Computed values

Sr2Gd2Ge2O [I4/mmm] by r²SCAN -> magnetic moment at the Gd site 6.92 μB, magnetic moment at the Ge site -0.11 μB, magnetic moment at the O site -0.04 μB
TiCu4In [F-43m] by r²SCAN -> largest spin magnetic moment in an atom-centered sphere 0.87 μB
Pb2MnSnBr8 [P2/m] by r2SCAN+U+rVV10 -> enthalpy of formation -1.0 eV atom⁻¹
BaCdBe2Cl8 [R-3] by r²SCAN -> ΔE_hull 22 meV per atom, cohesive energy Ec 3.65 eV atom⁻¹, density 3.33 g cm⁻³
PdPtBi4 [P2_1/c] by r2SCAN+rVV10 -> G-modulus 26.0 GPa, E-modulus 71.0 GPa, Poisson's ratio 0.37, density 12.4 g cm⁻³, bulk modulus 90.0 GPa, Ranganathan–Ostoja-Starzewski anisotropy index 0.52
MnIrCuGa [F-43m] by r²SCAN -> partial DOS of Mn 3d states at EF per eV and Mn atom 0.30, partial DOS of Ir 5d states at EF per eV and Ir atom 0.36, partial DOS of Cu 3d states at EF per eV and Cu atom 0.096, partial DOS of Ga 4s states at EF per eV and Ga atom 0.032, partial DOS of Ga 4p states at EF per eV and Ga atom 0.29
La2MoO6 [C2/c] by r2SCAN shifted to the HSE06 gap -> refractive index extrapolated to infinite wavelength 2.11, ε_inf 4.47, refractive index at 589 nm 2.17, double refraction at long wavelengths 0.075, birefringence (λ = 589 nm) 0.087, Abbe's number 25
La5Pd2Ge [I4/mcm] by r²SCAN -> g(EF) 0.82 per eV per atom
Ti2PdCuGa2 [P-6m2] by r²SCAN -> ε2 at 3 eV excluding the intraband (Drude) term 11, ε2 at 5 eV excluding the intraband (Drude) term 13
RbReO3S [P2_1/c] by r²SCAN -> me* (14° from [001]) 4.0 m₀, effective mass of conduction electrons along a direction inclined 14° to the reciprocal lattice vector a* 4.5 m₀, me*[010] 21 m₀
Hf2Ti3Fe2 [C2/m] by r²SCAN -> partial DOS of Hf 5d states at EF per eV and Hf atom 1.02, partial DOS of Ti 3d states at EF per eV and Ti atom 0.88, partial DOS of Fe 3d states at EF per eV and Fe atom 0.56
Ba6Rh2IBr3 [C2/m] by r2SCAN+rVV10 -> cell volume per atom 37 Å³ per atom